* RuCu2O5 [I4mm, tetragonal], biaxially strained by -1.6% in the (001) plane: rev-vdW-DF2 lattice constant a 5.338 Å, lattice constant c 9.276 Å, density 3.873 g/cm³, mean distance to the nearest neighbour 1.845 Å, shortest distance from Cu to its first shell of neighbours 1.909 Å, longest distance from Cu to its first shell of neighbours 1.910 Å
* C6F4BrNO [P21]: r2SCAN+D3(BJ) shear modulus (Hill average) 3.50 GPa, Young's modulus (Hill average) 9.30 GPa, Poisson's ratio (Hill average) 0.328
* Fe2IrZn [Cmmm], spins 120° spiral: DFT-HSE06 density of states within about 0.4 eV of the Fermi level 0.321 states/eV per atom, largest spin moment on one atom 3.185 μB
* SrHfGe2O6 [F-43m, cubic]: DFT-PBEsol volume 12.0 Å³ per atom
* Ge5STe4 [Imm2]: B3LYP calculated band gap 1.02 eV
* PtAuAg10 [Cm], -0.8% uniaxial strain along [010]: DFT-r2SCAN longest distance from Au to its first shell of neighbours 2.902 Å, mean transverse strain 0.245 %
* C6H9N3S2 [P21, monoclinic]: r2SCAN-L (remark: doubtful) mean electron mass 3.01 electron masses
* GdScO3 [P63/mmc, hexagonal]: mTASK largest spin moment on one atom 6.763 μB
* Pt3TiTeSe7 [Cm, monoclinic]: r2SCAN+D3(BJ) volume 22.6 Å³ per atom
* MgCdC2N4 [R-3m, rhombohedral]: GW (G0W0 from r2SCAN) calculated smallest direct gap 5.150 eV
* WOs3P6Sb2 [Cm, monoclinic], in the WMo3P6Sb2 lattice: DFT-r2SCAN density of states within about 0.4 eV of the Fermi level 0.430 states/eV per atom
* In3GaTeS3 [Pm], +0.5% biaxial strain in the (001) plane: DFT-r2SCAN longest distance from Ga to its first shell of neighbours 2.702 Å, strain normal to the (001) plane -0.172 %
* PtCu15 [P-6m2, hexagonal]: DFT-r2SCAN calculated band gap 0.00 eV
* PdAg2Cu3Sn6 [P3m1, trigonal]: DFT-HSE06 density of states within about 0.4 eV of the Fermi level 0.298 states/eV per atom
* VGe2 [P6222, hexagonal], biaxially strained by +2.4% in the (11-20) plane: PBEsol+DMFT largest lasting moment of a d shell in the paramagnet 0.374 μB, largest instantaneous moment of a d shell 1.942 μB, mass enhancement of the quasiparticles 1.348
* ordered Sn1.5Si1.5N4 [Pm, monoclinic]: DFT-r2SCAN lattice constant a 8.207 Å, lattice constant b 3.142 Å, lattice constant c 8.231 Å, density 4.941 g/cm³, mean distance to the nearest neighbour 1.813 Å, β of the conventional cell 119.0 °